{"formula": "gas-phase dissociation MoCl5(NHMe) → MoCl5 + NHMe", "xc": "B2GP-PLYP-D3(BJ)//ωB97X-D3(BJ)", "remark": "not checked against measurements", "bond dissociation energy (BDE) at 0 K [eV]": 1.90}
{"formula": "the gas-phase dissociation GaS → Ga + S", "xc": "B2GP-PLYP-D3(BJ)//ωB97X-D3(BJ)", "remark": "not checked against measurements", "bond dissociation energy (BDE) at 0 K [eV]": 3.57}
{"formula": "gas-phase dissociation EtNH2 → CH3CHNH2 + H", "case": "parent molecule: ethylamine", "xc": "r2SCAN-D4//ωB97X-D3(BJ)", "remark": "not checked against measurements", "bond dissociation energy (BDE) at 0 K [eV]": 3.63}
{"formula": "gas-phase dissociation InEtCl2 → InEtCl + Cl", "xc": "PBE0-D3(BJ)//ωB97X-D3(BJ)", "remark": "not checked against measurements", "bond dissociation energy (BDE) at 0 K [eV]": 3.82}